ωB97X-D3(BJ) gives the gas-phase ligand-exchange reaction PtF6 + SiH3N(CH3)2 → Pt(N(CH3)2)F5 + SiH3F (remark: spin-contaminated; a species has a lower, rearranged form) a length of the newly formed Pt–N bond in the first product of 1.91 Å, a Mayer bond order of the new Pt-N bond in the first product of 0.96 and a Hirshfeld atomic charge of platinum in product 1 of 0.86 e.